DFT results

We ran rev-vdW-DF2//r2SCAN+rVV10 on the etch step (*Si)2(*SiCl)SiCl → the surface without it + SiCl2(g) (SiCl2 leaving, with its neighbour's Cl; biaxially strained by -2%) on dimerized Si(100)-(2×1) with one terminal Si-Cl bond per dimer atom (1.14 nm² cell) (remark: r2SCAN+rVV10 missed its lab check on barriers; for the first to leave a perfect terrace; the product is barely a minimum) and found that its backward barrier from the surface-bound products is 0.01 eV.
When the reaction O-AlMe2* → O-Al(CH2)* + CH4 (hydrogen transfer between ligands; following O-H* + AlMe3 → O-AlMe2* + CH4; the grafted Al is bonded to one O and one OH of the surface) on low-cristobalite SiO2(101) with 4.9 single silanol groups per square nanometre (1.63 nm² cell) is calculated with rev-vdW-DF2//r2SCAN+rVV10 (remark: not checked against measurements; a lower path may exist; other bonds change too), the backward barrier from the adsorbed products is 3.97 eV.